According to LDA+U, YCuOS in P4/nmm has a hole mass (harmonic mean over directions) of 0.656 m_e.
At the PBEsol level, lead zirconate titanate 50/50 in Pm (remark: doubtful) shows a hole mass (harmonic mean over directions) of 4.015 m_e.